Calculations on the Ti_Mg–H_i complex in Mg1 O1 with r²SCAN yield a pairing energy for Ti_Mg^{2+} + H_i^{+} → (Ti_Mg–H_i)^{3+} (isolated defects minus complex) of -0.73 eV, a pairing energy for Ti_Mg^{+} + H_i^{+} → (Ti_Mg–H_i)^{2+} (isolated defects minus complex) of -0.36 eV, a pairing energy for Ti_Mg^{0} + H_i^{+} → (Ti_Mg–H_i)^{+} (isolated defects minus complex) of 1.39 eV, a pairing energy for Ti_Mg^{+} + H_i^{-} → (Ti_Mg–H_i)^{0} (isolated defects minus complex) of 1.71 eV and a pairing energy for Ti_Mg^{0} + H_i^{-} → (Ti_Mg–H_i)^{-} (isolated defects minus complex) of 1.05 eV.

With r²SCAN+rVV10, we obtain for a F6 Sn1 Zr1(011) slab (No. 13) (terminated by F (out of ZrF), with F, F, Zr (out of ZrF) and SnF beneath) a bulk CBM minus lowest unoccupied surface-state energy of 0.11 eV and a mean in-plane tensile surface stress of 0.3 N/m.

With r²SCAN with HSE06 band edges, we obtain for Au_Ba in Au2 Ba1 O8 Sr4 (No. 139) (remark: further charges may be stable) an emission FWHM at 300 K for electron capture in charge state 0 of 0.43 eV.

Calculations on the Be_Ga–Hf_Ga complex in monoclinic Ga2O3 with r²SCAN yield a pairing energy for Be_Ga^{0} + Hf_Ga^{+} → (Be_Ga–Hf_Ga)^{+} (isolated defects minus complex) of 0.19 eV and a pairing energy for Be_Ga^{-} + Hf_Ga^{+} → (Be_Ga–Hf_Ga)^{0} (isolated defects minus complex) of 0.60 eV.

With r²SCAN, we obtain for a dilute Ga solute in NbN (Fm-3m) (remark: it replaces Nb) a dissolution enthalpy under solute-saturated conditions of 1.66 eV and a change in volume on solute incorporation of -1.5 Å³ per solute atom.

With r²SCAN with HSE06 band edges, we obtain for Cl_O in kyawthuite (BiSbO4) (No. 15) (site 8f at 0.19 0.46 0.68) an unpaired-spin count for q = +1 of 0.00, an unpaired-spin count for q = 0 of 1 and an unpaired-spin count for q = -1 of 0.00.

With r²SCAN, we obtain for Al on Ga's site next to a vacancy of Ga in InGaZnO4 (P2/m) (an ordered alloy) (remark: the host may rearrange around Al_Ga–v_Ga(0); Al_Ga–v_Ga can rearrange into a lower defect) a charge-state transition level (2−/0) referenced to the VBM of 0.51 eV.

With r²SCAN+rVV10, we obtain for a C16H12CdCl2N4O2(001) slab (No. 15) (H-terminated, with H and H beneath, from the bulk band edges) an ionization potential (IP) of 5.7 eV.

With r²SCAN, we obtain for the Al_La–V_La complex in hexagonal La2O3 (No. 164) (remark: the host may rearrange around Al_La–v_La(0); the host may rearrange around Al_La–v_La(-1); Al_La–v_La can rearrange into a lower defect) a charge-state transition level (−/0) referenced to the VBM of 0.41 eV.

Calculations on an Al4 Pt13 Y6(211) slab (No. 229) (Pt-terminated, with Y, half a layer of Al and Y2Pt2 beneath) with r²SCAN yield a specific surface energy of 1.8 J/m^2.

Calculations on the As_Si–C_Si complex in α-quartz SiO2 with HSE (remark: the host may rearrange around As_Si–C_Si(-1); some electrons of C_Si(-2) may be the host's own; the host may rearrange around C_Si(-2)) yield a pairing energy for Fermi energy at the conduction band edge (isolated defects minus complex) of 1.14 eV.

With HSE, we obtain for a F4 Te1(103) slab (No. 19) (terminated by half a layer of F, with F (out of TeF3), half a layer of Te2F2, TeF2 (out of TeF3), 2 F, 2 F, half a layer of F and 2 F beneath, from the bulk band edges) a conduction band minimum below the vacuum level of 3.3 eV.

Calculations on Cl8 Li1 Sc3 (No. 166) with r²SCAN+rVV10 yield a monolayer total magnetic moment of 2 μB per formula unit, a layer thickness between outermost atomic planes of 3.02 Å, a layer-to-layer distance in the crystal of 5.94 Å and a closest atomic contact between neighboring layers of 3.66 Å.

With HSE, we obtain for H migration by the interstitial mechanism in HfSiO4 (I41/amd) (zircon-type, charge +1) an Em along [0 0 1] of 0.39 eV.

Calculations on the La_Zr–Y_Zr complex in ordered Hf0.5Zr0.5O2 (No. 7) (an ordered alloy) with r²SCAN yield a metastable charge-state transition level (−/0) referenced to the VBM of 0.15 eV and a metastable charge-state transition level (2−/−) referenced to the VBM of 0.34 eV.

With r²SCAN with HSE06 band edges, we obtain for Cu_Mg in Li2 Mg1 Si1 (No. 215) (site 3c at 0 0.5 0.5, in the growth that favours it most) a formation energy (charge 0, Fermi level at VBM) of 0.74 eV and a formation energy (charge -1, Fermi level at VBM) of 0.75 eV.